Relaxed structures from a DFT study of SiH3(NMe2) adsorbed on bare NiO(100)

They can include metastable forms and reference structures, such as a clean host or a free molecule. Learned potentials proposed many of the starting structures, and made any amorphous part.

A slab (C2H9NNi48O48Si), relaxed in r2SCAN+rVV10 with the first 32 atoms held:
109
Lattice="11.7369 0 0 0 11.7369 0 0 0 25" pbc="T T F"
O 1.479 1.464 5
O 4.413 1.464 5
O 7.348 1.464 5
O 10.282 1.464 5
Ni 0.016 2.931 5.016
Ni 2.951 2.931 5.016
Ni 5.885 2.931 5.016
Ni 8.819 2.931 5.016
O 1.479 4.398 5
O 4.413 4.398 5
O 7.348 4.398 5
O 10.282 4.398 5
Ni 0.016 5.865 5.016
Ni 2.951 5.865 5.016
Ni 5.885 5.865 5.016
Ni 8.819 5.865 5.016
O 1.479 7.332 5
O 4.413 7.332 5
O 7.348 7.332 5
O 10.282 7.332 5
Ni 0.016 8.799 5.016
Ni 2.951 8.799 5.016
Ni 5.885 8.799 5.016
Ni 8.819 8.799 5.016
O 1.479 10.266 5
O 4.413 10.266 5
O 7.348 10.266 5
O 10.282 10.266 5
Ni 0.016 11.733 5.016
Ni 2.951 11.733 5.016
Ni 5.885 11.733 5.016
Ni 8.819 11.733 5.016
Ni 1.465 1.458 7.04
Ni 10.259 4.405 7.048
O 2.921 0.003 7.09
O 11.732 0.009 7.083
Ni 4.391 1.464 7.057
Ni 7.332 1.464 7.054
Ni 10.266 1.461 7.061
O 0.007 2.919 7.064
O 2.915 2.926 7.085
O 5.869 2.934 7.053
O 8.797 2.938 7.055
Ni 1.467 4.396 7.063
Ni 4.394 4.394 7.062
Ni 7.329 4.401 7.056
O 2.931 5.866 7.059
O 5.865 5.864 7.057
O 8.797 5.867 7.056
O 11.727 5.866 7.055
Ni 1.464 7.332 7.054
Ni 4.4 7.328 7.057
Ni 7.332 7.332 7.055
Ni 10.264 7.335 7.056
O 2.939 8.793 7.052
O 5.869 8.795 7.056
O 8.799 8.798 7.057
O 11.73 8.794 7.052
Ni 1.462 10.271 7.056
Ni 4.402 10.262 7.057
Ni 7.336 10.264 7.057
Ni 10.27 10.269 7.059
O 5.871 11.726 7.053
O 8.798 11.733 7.058
Ni 8.785 0 9.1
O 4.423 1.453 9.071
O 7.319 1.462 9.115
O 10.227 1.496 9.107
Ni 5.852 2.931 9.089
Ni 8.758 2.936 9.097
Ni 11.622 3.02 9.087
O 1.417 4.42 9.107
O 4.4 4.415 9.113
O 7.312 4.402 9.119
O 10.22 4.431 9.109
Ni 2.907 5.863 9.1
Ni 5.847 5.866 9.102
Ni 8.768 5.878 9.1
Ni 11.71 5.889 9.098
O 1.451 7.332 9.115
O 4.385 7.323 9.12
O 7.318 7.331 9.118
O 10.248 7.338 9.119
Ni 2.917 8.777 9.088
Ni 5.862 8.784 9.099
Ni 8.781 8.8 9.102
Ni 11.715 8.796 9.089
O 1.459 10.231 9.069
O 4.428 10.22 9.112
O 10.236 10.25 9.111
O 7.327 10.265 9.12
Ni 5.87 11.728 9.09
O 1.381 1.535 9.239
Ni 2.962 2.965 9.22
Ni 3.01 11.649 9.198
Ni 11.686 11.696 9.216
H 0.353 0.243 10.899
Si 1.534 1.382 10.922
H 2.677 2.561 10.896
N 2.767 0.148 11.327
H 4.372 1.504 11.511
H 1.412 10.278 11.5
H 3.122 9.855 11.733
H 4.797 11.53 11.734
C 4.041 0.561 11.935
H 0.713 2.21 11.863
C 2.352 10.61 11.931
H 3.94 0.662 13.022
H 2.245 10.709 13.017

A slab (C2H9NNi48O48Si), relaxed in r2SCAN+rVV10 with the first 32 atoms held:
109
Lattice="11.7369 0 0 0 11.7369 0 0 0 25" pbc="T T F"
O 1.479 1.464 5
O 4.413 1.464 5
O 7.348 1.464 5
O 10.282 1.464 5
Ni 0.016 2.931 5.016
Ni 2.951 2.931 5.016
Ni 5.885 2.931 5.016
Ni 8.819 2.931 5.016
O 1.479 4.398 5
O 4.413 4.398 5
O 7.348 4.398 5
O 10.282 4.398 5
Ni 0.016 5.865 5.016
Ni 2.951 5.865 5.016
Ni 5.885 5.865 5.016
Ni 8.819 5.865 5.016
O 1.479 7.332 5
O 4.413 7.332 5
O 7.348 7.332 5
O 10.282 7.332 5
Ni 0.016 8.799 5.016
Ni 2.951 8.799 5.016
Ni 5.885 8.799 5.016
Ni 8.819 8.799 5.016
O 1.479 10.266 5
O 4.413 10.266 5
O 7.348 10.266 5
O 10.282 10.266 5
Ni 0.016 11.733 5.016
Ni 2.951 11.733 5.016
Ni 5.885 11.733 5.016
Ni 8.819 11.733 5.016
Ni 1.462 1.464 7.06
Ni 4.398 1.465 7.057
Ni 7.337 1.459 7.059
Ni 10.26 1.454 7.062
O 2.932 2.933 7.058
O 5.862 2.935 7.055
O 8.802 2.935 7.055
O 11.732 2.932 7.058
Ni 1.464 4.398 7.057
Ni 4.397 4.399 7.058
Ni 7.331 4.398 7.057
Ni 10.267 4.398 7.057
O 2.931 5.865 7.059
O 5.865 5.865 7.059
O 8.799 5.865 7.059
O 11.734 5.865 7.059
Ni 1.465 7.332 7.057
Ni 4.398 7.332 7.058
Ni 7.33 7.332 7.057
Ni 10.267 7.333 7.057
O 0 8.794 7.053
O 2.932 8.798 7.058
O 5.863 8.797 7.056
O 8.796 8.793 7.054
Ni 1.463 10.267 7.058
Ni 4.398 10.266 7.057
Ni 7.337 10.272 7.062
Ni 10.262 10.272 7.059
O 0 11.734 7.076
O 2.932 11.735 7.058
O 5.86 11.733 7.055
O 8.793 11.733 7.083
Ni 5.845 -0.001 9.088
O 1.458 1.476 9.116
O 4.381 1.463 9.12
O 7.297 1.488 9.099
O 10.259 1.494 9.118
Ni 2.914 2.934 9.098
Ni 5.841 2.934 9.094
Ni 8.774 2.942 9.084
Ni 11.722 2.945 9.095
O 1.45 4.403 9.12
O 4.382 4.401 9.121
O 7.318 4.403 9.122
O 10.25 4.403 9.121
Ni 2.912 5.866 9.101
Ni 5.844 5.867 9.101
Ni 8.78 5.868 9.1
Ni 11.715 5.868 9.1
O 1.451 7.33 9.12
O 4.382 7.331 9.121
O 7.316 7.33 9.122
O 10.251 7.329 9.121
Ni 2.913 8.799 9.099
Ni 5.84 8.798 9.096
Ni 8.777 8.796 9.085
Ni 11.721 8.793 9.088
O 7.292 10.25 9.116
O 10.268 10.232 9.09
O 1.46 10.26 9.113
O 4.38 10.27 9.12
Ni 2.912 11.735 9.097
Ni 11.72 11.73 9.142
Ni 8.785 11.729 9.231
H 11.668 11.73 10.996
N 8.973 0.011 11.36
H 9.733 9.779 11.459
H 7.963 9.913 11.526
H 7.904 1.822 11.596
H 10.594 2.188 11.591
H 6.927 0.36 11.705
Si 10.562 0.717 11.717
C 8.902 10.359 11.865
C 7.89 0.801 11.976
H 8.941 10.33 12.96
H 10.827 0.382 13.149
H 7.973 0.811 13.071
